Calculated properties

At the GGA-PBEsol level, the (100) surface of InAl5As6 [C2] (6.1 Å film) shows a valence band maximum below the vacuum level of 5.44 eV.
At the r²SCAN level, a two-dimensional (2D) nanosheet of Bi2Sb2Se3Te3 [P2/m, no. 10] (thickness of 2 layers) shows a valence band maximum below the vacuum level of 5.25 eV.
At the HISS+SOC level, the As2Ca2Ra (10-11) surface [P-3m1, no. 164] (11.2 Å thick film) shows a valence band maximum below the vacuum level of 3.60 eV.
According to r2SCAN+D3(BJ), the AlO3V (100) surface [P2_1/m, no. 11] (4.9 Å thick film) (remark: not the ground state) has a valence band maximum below the vacuum level of 4.77 eV.
According to GGA-PBEsol, the Pb3SSeTe (110) surface [C2/m, no. 12] (12.4 Å thick film) has a valence band maximum below the vacuum level of 4.66 eV.
According to PBEsol+D3(BJ), the GaInPSb (11-20) surface [P3m1, no. 156] (8.4 Å thick film) has a valence band maximum below the vacuum level of 4.89 eV.
According to rev-vdW-DF2, a two-dimensional (2D) nanosheet of AlCdCl4 [P-1, no. 2] (number of layers: 1) has a valence band maximum below the vacuum level of 6.69 eV.
At the GAM level, the Ba2HgSb2 (100) surface [Cmc2_1, no. 36] (9.7 Å thick film) shows a valence band maximum below the vacuum level of 3.64 eV.
At the HSE level, Cl_F (site 1 of 3) in a sheet of F7In3Se (1/21 substitution) (remark: doubtful) shows a valence band maximum below the vacuum level of 8.34 eV.
According to HSE12, a sheet of WMo4S4Se6 [Cm] (1 layer) (remark: doubtful) has a valence band maximum below the vacuum level of 6.18 eV.
At the GGA-PBEsol level, the LaO3Ti (001) surface [C2/m, no. 12] (11.7 Å thick film) shows a valence band maximum below the vacuum level of 2.62 eV.
At the HSE level, the CdMgTe2 (010) surface [Cm, no. 8] (9.2 Å thick film) shows a valence band maximum below the vacuum level of 6.11 eV.
According to HSE, the Ag2HgI2S (100) surface [Cmc2_1, no. 36] (20.3 Å thick film) has a valence band maximum below the vacuum level of 6.55 eV.
According to GGA-PBEsol, the BaBr6Ca2 (11-20) surface [P-31m, no. 162] (14.7 Å thick film) has a valence band maximum below the vacuum level of 6.98 eV.
According to HISS, a two-dimensional (2D) nanosheet of CaITeTl (remark: doubtful) has a valence band maximum below the vacuum level of 6.69 eV.
According to r2SCAN+D3(BJ)-ATM, the AuLaO (101) surface [P4/nmm, no. 129] (7.0 Å thick film) has a valence band maximum below the vacuum level of 4.05 eV.
According to r2SCAN+SOC, the Au2BaS4Sn (010) surface [I222, no. 23] (11.5 Å thick film) has a valence band maximum below the vacuum level of 6.13 eV.
According to DFT-LDA, the (001) surface of CaCO3 [P-1] (18.7 Å film) has a valence band maximum below the vacuum level of 5.98 eV.
According to GGA-PBEsol, the (101) surface of PdSe [P42/mmc] (6.3 Å film) has a valence band maximum below the vacuum level of 5.22 eV.
At the HSE level, the Br2CsI (11-20) surface [R-3m, no. 166] (6.4 Å thick film) shows a valence band maximum below the vacuum level of 6.98 eV.
At the HSE level, the F3Na (11-20) surface [R-3m, no. 166] (3.7 Å thick film) shows a valence band maximum below the vacuum level of 10.09 eV.
According to HSE, the C3SiTiW (11-20) surface [P3m1, no. 156] (6.3 Å thick film) has a valence band maximum below the vacuum level of 4.14 eV.
At the HISS+SOC level, a sheet of NaTaBr6 [C2/m] (2 layers) shows a valence band maximum below the vacuum level of 8.11 eV.
At the r²SCAN level, a (100) surface slab of AsCuGa2Te2 (thickness t ≈ 10 Å (ordered-cell indices)) shows a valence band maximum below the vacuum level of 4.11 eV.